First-principles data

compound; space group; system; method; remark; result
Hf2Ti3N4; P-3m1; H(i) defect; DFT-r2SCAN; -; "binding energy E_b of one inserted H atom 0.90 eV; relaxation volume of one H interstitial 1.4 Å3; change in total magnetic moment of the cell on adding one H atom 0.00 μB"
(010) NbGaGe surface; Cmcm; -; DFT-r2SCAN; on (010), next to Ge and Nb; "activation barrier E_a for N2(ads) dissociation calculated with the r2SCAN functional 3.19 eV; dissociative adsorption barrier of gas-phase N2 (r2SCAN) 2.84 eV; E_ads(dissociated N2, adjacent fragments, r2SCAN) 1.56 eV; TS energy for N2 bond scission calculated with the r2SCAN meta-GGA 2.844 eV"
CaSc2O4 (calcium scandate); Pnma; -; DFT-r2SCAN; -; calculated lowest direct bandgap 4.03 eV
Hf2Al3; Fdd2; -; DFT-PBEsol; -; cell volume per atom 17.7 Å³ per atom
La5BiAs4; R-3m; -; r²SCAN+rVV10; -; "volumetric mass density 6.51 g cm⁻³; decomposition energy (negative if stable) 14 meV/atom; E_coh per atom 5.31 eV/atom; DOS at the Fermi level 0.12 per eV per atom"
Ag2GaAlSe4; I-4; -; r²SCAN+rVV10; -; magnetization M 0.00 Bohr magnetons per atom
Ta5H3; P1; -; DFT-r2SCAN; -; H adsorption energy (r2SCAN) -1.24 eV
CoTi7(CO3)16; P-1; -; HSEsol; the magnetic order is undecided; magnetization M 0.07 Bohr magnetons per atom